With r2SCAN meta-GGA, we obtain for RbPb2P5O15 (space group Pc) a mass per unit volume of 4.51 g/cm^3.
When Zr (Im-3m) is measured, the density is 6.44 g/cm³ (β, bcc, high-temperature phase). With r2SCAN meta-GGA, we obtain for β-Zr (space group Im-3m) (remark: elastically unstable) a mass per unit volume of 6.61 g/cm^3.
Calculations on intermetallic CaAu5Al (space group I-4m2) with r2SCAN meta-GGA (remark: elastically unstable) yield a mass per unit volume of 13.2 g/cm^3.
Calculations on the strontium titanium molybdenum oxide Sr2TiMoO6 (space group P21/c) with r2SCAN+U yield a mass per unit volume of 5.56 g/cm^3.
With r2SCAN+rVV10, we obtain for the bismuth tin sulfide Bi2SnS4 (space group C2/m) (remark: elastically unstable) a mass per unit volume of 6.19 g/cm^3.
Calculations on intermetallic BaMg2Zn3 (space group Cmcm) with r2SCAN meta-GGA (remark: elastically unstable) yield a mass per unit volume of 4.46 g/cm^3.
Calculations on Mg3Au2Ga2 (space group Cmmm) with r2SCAN meta-GGA (remark: elastically unstable) yield a mass per unit volume of 8.05 g/cm^3.
Experiment gives Bi4Ti3O12 (Aea2) a density of 7.85 g/cm³ (orthorhombic). With r2SCAN meta-GGA, we obtain for orthorhombic Bi4Ti3O12 (space group Aea2) a mass per unit volume of 7.93 g/cm^3.
With r2SCAN meta-GGA, we obtain for intermetallic Sr4IrAg (space group C2/c) a mass per unit volume of 5.14 g/cm^3.
With r2SCAN+rVV10, we obtain for C6H4Cl2MnN2 (space group P21/c) a mass per unit volume of 1.78 g/cm^3.
Experiment gives VO2 (P21/c) a density of 4.65 g/cm³. Calculations on the vanadium oxide VO2 (space group C2/m) with r2SCAN+U yield a mass per unit volume of 4.05 g/cm^3.
Calculations on intermetallic ScRu4Sn6 (space group I-42m) with r2SCAN meta-GGA yield a mass per unit volume of 8.47 g/cm^3.
Calculations on intermetallic Sc4Pt2Sn (space group P63/mmc) with r2SCAN meta-GGA yield a mass per unit volume of 8.07 g/cm^3.
With r2SCAN+rVV10, we obtain for intermetallic In2Sn5Bi2 (space group C2/m) a mass per unit volume of 8.18 g/cm^3.
Calculations on Sr(BF4)F (space group C2/c) with r2SCAN meta-GGA (remark: elastically unstable) yield a mass per unit volume of 2.53 g/cm^3.
Calculations on intermetallic La2Pd3CuGa4 (space group P-4m2) with r2SCAN meta-GGA yield a mass per unit volume of 8.06 g/cm^3.